Simulation summary

Crystal, Symmetry, Case, Theory, Remark, Calculated smallest direct gap [eV]
(11-20)-oriented FrO2Y surface, #194, 8.9 Å thick film, HSE06, -, 2.399
HfS3Te3Zr2, #1, "2D sheet, 3 layers thick", HSE06+D3(BJ), doubtful, 0.474